Computed values

BaRh in No. 62 by r2SCAN → nearest neighbours (Rh–Rh) 2.44 Å, nearest neighbours (Ba–Rh) 3.12 Å